compound	case	functional	remark	log10 of the number of barrier crossings per second per free site from the gas at 1 Torr, 400 °C	log10 of the number of barrier crossings per second per free site from the gas at 1 Torr, 600 °C	log10 of the number of barrier crossings per second per free site from the gas at 1 Torr, 800 °C	log10 of the number of barrier crossings per second per free site from the gas at 1 Torr, 1000 °C	log₁₀ of the first-order rate constant for reaction from the adsorbed state, in s⁻¹, at 400 °C	log₁₀ of the first-order rate constant for reaction from the adsorbed state, in s⁻¹, at 600 °C
Si(001)-(2×1)-H surface with SB steps (unrebonded)	reaction SiCl4(g) + H* → SiCl3* + HCl(g) (exchange with a surface group; the two bonds swap partners) at a surface Si atom at a step's edge, slab model with a 4.73 nm² lateral cell	transition-state theory on ωB97M-V//r2SCAN+rVV10	not checked against measurements	-16.3	-12.0	-9.2	-7.3	-7.9	-3.2